DFT results

We ran HSE03 on Sc4CS2 (Cmmm) and found that its V/N is 18 Å³/atom.
We ran r2SCAN meta-GGA on Rb2Cs4OTe2 (C2/m) and found that its V/N is 41 Å³/atom.